Simulation summary

crystal, symmetry, system, theory, remark, result
"H-terminated diamond(100)-(2×1), one H per dimer atom, after adsorption of 3.0 HF per nm²", -, 1.01 nm² slab cell, r2SCAN+rVV10, "a rebuilt layer, which a real surface needn't reach", number of broken back bonds in the cell 1
am-HfO2 with a surface OH concentration of 6.7 per nm², -, "Ti atom (bonded to 4 O, and to 2 O of the surface) of intact adsorbed Ti(OMe)4, adsorption density 0.84 nm⁻²", HSE06 ΔSCF on r2SCAN+rVV10 geometries, "its lab check passed, but had no case like this; one small patch, and a learned potential made the glass; its calibration, in a metal, may not carry over; a bond of the surface opens; less sure, as electrons probably drifted into a level that the hole pulls down; less sure for a transition metal in a compound", "core-level Ti 2p3/2 binding energy (from the vacuum level of the adsorbate-free surface, calibrated to one measured line) 462.64 eV"
amorphous In-Ga-Zn oxide (In:Ga:Zn = 1:1:4), -, O atom (of those within 4 Å) whose 1s level changes most at an O vacancy (charge 0), LAK with a full core hole on r2SCAN geometries, such values missed their lab check; a learned potential made the glass; some sites may ionize in a larger cell; some sites include a lasting rearrangement of the glass, "shift of the centroid of the O K-edge absorption (relative to the same atom without the defect, mean over 25 sites) -0.07 eV; shift of the centroid of the O K-edge absorption (relative to the same atom without the defect, lowest of 25 sites) -0.47 eV; shift of the centroid of the O K-edge absorption (relative to the same atom without the defect, highest of 25 sites) 0.28 eV; scatter (1σ) of the shift of the centroid of the O K-edge absorption (over 25 sites) 0.19 eV; shift of the centroid of the O K-edge absorption (relative to the same atom without the defect, mean over the 5 sites where it's bonded to 1 Ga and 3 Zn) -0.04 eV; shift of the centroid of the O K-edge absorption (relative to the same atom without the defect, mean over the 3 sites where it's bonded to 2 In and 2 Zn) 0.05 eV"
monoclinic ZrO2, P21/c, "C on O's site next to Ge on Zr's site, charge -1, spin 1/2, on the O site with 4 Zr at a mean 2.21 Å, about C1 symmetry, nucleus: Ge with 3 O at 1.81 to 1.87 Å and 1 C at 1.91 Å, part of the defect, 1.91 Å from the atom with the most spin", DD-PBE0 on HSE06 geometries, this charge is never the stable one; the isotropic part lacks core polarization, isotropic ⁷³Ge hyperfine coupling a 30.2 MHz; axial ⁷³Ge hyperfine coupling b (A∥ = a + 2b) -0.69 MHz
normal Al-O bond in the near-interface region of SiO2 on the polar faces of Al0.25Ga0.75N, -, "0.1 Å into the amorphous SiO2 from interface 1, the metal face, (0001), of Al0.25Ga0.75N against SiO2, total charge 0, reaction: Al-O + H2 → Al-H + H-O", DFT-r2SCAN, one path at one site in one model; the reactants have a lower arrangement; not checked against measurements, energy of the initial state relative to the neutral site alone and H2 in the gas 0.16 eV
adsorbed Cl atom on the Al-terminated Al3Ti(110) surface precovered with 10.7 C atoms/nm², -, slab cell with a surface area of 1.4 nm², optB88-vdW//rev-vdW-DF2, the same calculation in rev-vdW-DF2 missed its lab check on clean surfaces; the surface itself rearranges; the layer rearranges into a lower form than its reference; the layer has a lower arrangement that the search missed; may include a further rebuilding of the surface, adsorption energy (negative if bound) -4.76 eV
alpha-Al2O3, -, "Ag incorporated on the Al sublattice, charge 0, spin 1, about C3 symmetry, nucleus: O with 4 Al at 1.85 to 1.97 Å, 4.73 Å from the atom with the most spin, mean of 3 alike", r2SCAN on HSE06 geometries, in a test radical the isotropic part was over 25% off the all-electron value, isotropic ¹⁷O hyperfine coupling a -2.08 MHz; axial ¹⁷O hyperfine coupling b (A∥ = a + 2b) -1.25 MHz
anatase (TiO2), -, "Mn incorporated on the Ti sublattice, charge -1, spin 2, about D2d symmetry, nucleus: O with 2 Ti at 1.85 to 1.92 Å and 1 Mn at 2.02 Å, 2.02 Å from the atom with the most spin, mean of 4 alike", DD-PBE0 on HSE06 geometries, -, isotropic ¹⁷O hyperfine coupling a -10.5 MHz; axial ¹⁷O hyperfine coupling b (A∥ = a + 2b) -0.63 MHz; quadrupole coupling eQVzz/h of ¹⁷O -1.48 MHz; net spin on the atom (in its Voronoi cell) 0.037 electrons
cubic OsAl, Pm-3m, "Rh diffusing by the vacancy mechanism, on the Al sublattice, in a pair with one Al vacancy", PBEsol on r2SCAN geometries, "not checked against measurements; a lower, disordered structure isn't counted; an upper bound; activation energies built on it missed their lab check", migration barrier (in all three dimensions) 4.55 eV; top of the highest hop in which the guest moves (above the lowest guest-vacancy pair) 2.12 eV
"ZrSSe/PtSe2 heterobilayer (ZrSSe on top, ordered Se-Zr-S from the bottom) under interlayer sliding from AbC AcB to AbC BaC stacking", -, "sites labeled bottom to top, uppercase for anions and lowercase for cations, strained to the same lattice parameter", DFT (LDA), "not checked against measurements; rough, as the gap is nearly or fully closed", change in the electrostatic potential step (vacuum above minus below) -207.4 mV; switchable 2D polarization (half the magnitude of the change in the vertical dipole per area) 0.918 pC/m; sliding barrier (out of AbC BaC stacking) 32.92 meV per unit cell; sliding barrier per area (out of AbC BaC stacking) 2.825 meV/Å²; sliding barrier (out of AbC AcB stacking) 8.79 meV per unit cell; peak interlayer shear stress (out of AbC BaC stacking) 552 MPa
aqueous Si–Ge oxidation reaction between H2SO5 and the SiH(OH)2–GeH3 molecular cluster model of SiGe, -, "stepwise oxidation mechanism, with 3 additional explicit waters, etchant as a preformed complex at 1 M", r2SCAN-D4/SMD//B3LYP-D4, this method missed its lab check; the change with temperature is unreliable; ωB97M-V's barriers for Ge and SiGe are far above those from measured etch rates, "log10 of the Eyring rate per bond in s⁻¹ (80 °C, 1 mol/L of preassociated etchant) 4.5; log10 of the Eyring rate per bond in s⁻¹ (130 °C, 1 mol/L of preassociated etchant) 4.6"
gaseous Y(NMe2)2(OH)⁻, -, "doublet, anion of: bis(dimethylamido)(hydroxo)yttrium", ωB97X-D3(BJ), -, zero-point energy 4.689 eV
2H-AlN, -, "pair made of Ca incorporated on the Al sublattice and Zr incorporated on the Al sublattice, charge -1, spin 1/2, about Cs symmetry, nucleus: Al with 4 N at 1.89 to 1.90 Å, 5.29 Å from the atom with the most spin", r2SCAN on HSE06 geometries, the isotropic part lacks core polarization, isotropic ²⁷Al hyperfine coupling a 9.21 MHz; axial ²⁷Al hyperfine coupling b (A∥ = a + 2b) 0.47 MHz
wurtzite GaN, -, "pair made of As incorporated on the N sublattice and Li incorporated on the Ga sublattice, charge -1, spin 1/2, about C3v symmetry, nucleus: N with 4 Ga at 1.94 to 1.96 Å, 3.46 Å from the atom with the most spin, mean of 3 alike", DD-PBE0 on HSE06 geometries, -, isotropic ¹⁴N hyperfine coupling a 5.80 MHz; axial ¹⁴N hyperfine coupling b (A∥ = a + 2b) 1.77 MHz; quadrupole coupling eQVzz/h of ¹⁴N 0.29 MHz; net spin on the atom (in its Voronoi cell) 0.034 electrons
amorphous In-Ga-Zn-O (In:Ga:Zn = 1:3:2), -, "O atom (bonded to 2 Ga and 1 Zn; 2.75 Å from the defect) at an O vacancy holding one H (charge -1; as H on metal; the missing O was bonded to 2 Ga and 1 Zn; nearest metals Ga at 1.5 Å, Ga at 1.7 Å, Zn at 2.3 Å, Ga at 3.2 Å and Ga at 3.3 Å)", HSE06 on r2SCAN geometries, "such values missed their lab check; a learned potential made the glass; metals trap two of the electrons, and in HSE06 such forms are almost never as stable as charge +1", quadrupole coupling C_Q of ¹⁷O -4.46 MHz
amorphous In-Ga-Zn-O (In:Ga:Zn = 5:1:6), -, "O atom (bonded to 1 Ga and 2 Zn; 3.64 Å from the defect) at an O vacancy holding two H (charge 0; as one H on metal and a hydroxyl; the missing O was bonded to 2 In and 1 Ga; nearest metals Ga at 1.9 Å, In at 2.3 Å, In at 2.5 Å, Zn at 3.2 Å and Zn at 3.8 Å)", LAK on r2SCAN geometries, such values missed their lab check; a learned potential made the glass; it may ionize in a larger cell, quadrupole coupling C_Q of ¹⁷O 2.43 MHz
amorphous oxide of Ga and Zn in the atomic ratio 2:1, -, "O atom (bonded to 2 Ga and 1 Zn; 3.61 Å from the defect) at an O vacancy (charge 0; the missing O was bonded to 2 Ga and 1 Zn; nearest metals Ga at 1.4 Å, Ga at 1.7 Å, Zn at 2.3 Å, Ga at 3.1 Å and Ga at 3.1 Å)", DFT-r2SCAN, such values missed their lab check; a learned potential made the glass, quadrupole coupling C_Q of ¹⁷O 5.62 MHz; field-gradient asymmetry η 0.09
α-quartz SiO2(0001) with 9.7 geminal silanols per nm², -, "etch step (*O)SiF3 + SF4(g) → *OSF3 + SiF4(g) (SF4 breaking the last Si-O back bond; once the site has reacted with 1 HF), 1.44 nm² cell", HSE06-D3(BJ)//r2SCAN+rVV10 with a ωB97M-V cluster correction, not checked against measurements; a better way to the gas may need less, desorption energy of the gaseous product 0.02 eV
zircon-type ZrSiO4, -, "pair made of F incorporated on the O sublattice and N incorporated on the O sublattice, charge -1, spin 1/2, about Cs symmetry, nucleus: Si with 4 O at 1.61 to 1.63 Å, 3.67 Å from the atom with the most spin, mean of 2 alike", r2SCAN on HSE06 geometries, this charge is never the stable one; the isotropic part lacks core polarization, isotropic ²⁹Si hyperfine coupling a -1.00 MHz; axial ²⁹Si hyperfine coupling b (A∥ = a + 2b) -0.70 MHz
cyclo[C(CH(CH2)(CH3))CHCHC(CH3)CHCH]* + O* → cyclo[C(C(CH2)(CH3))CHCHC(CH3)CHCH]* + OH* on Ru(10-15), -, -, r2SCAN+rVV10//rev-vdW-DF2, "the same calculation in rev-vdW-DF2 missed its lab check; a lower path, on which other bonds change too, may exist", activation barrier from the separately adsorbed reactants 1.68 eV
In dangling bond (back-bonded to two As and one O) near the Al2O3/In-terminated InAs(001) interface, -, "0.5 Å into the InAs from interface 2, the lower cation-terminated (001) face of InAs against Al2O3, Fermi level at the VBM of InAs, against H2 molecules", HISS, one site in one model; a nearby site is lower; a lower state of another sort isn't counted; not checked against measurements, formation energy from the H-passivated site (charge +1) -0.85 eV
tetragonal BaTiO3, P4mm, "Ir on Ba's site, in the growth that favours it most, with chemical potentials relative to the elements of 0 eV for Ir and -5.45 eV for Ba", r2SCAN with HSE06 band edges, the perfect host is probably unstable at 0 K; not checked against measurements, formation energy with Fermi level in mid gap 2.65 eV
normal Al-O bond close to the amorphous Al2O3/SnO(001) interface, -, "0.4 Å into the amorphous Al2O3 from interface 1, total charge 0, reaction: Al-O + HF → Al-F + H-O", RPBE, one path at one site in one model; the bonds that change differ from those named; an end point may not be fully relaxed; may include a change elsewhere in the stack; not checked against measurements, energy of the final state relative to the neutral site alone and HF in the gas 0.50 eV
pristine Re(0001), -, "ordered monolayer of the amine C4H11N (R-NH2 → RNH2*, R = butyl), surface density 5.08 molecules per nm², 1 in each cell", optB88-vdW on rev-vdW-DF2 geometries, not checked against measurements, "reaction energy per molecule (from the uncoated surface and the gas, negative if favourable) -1.30 eV"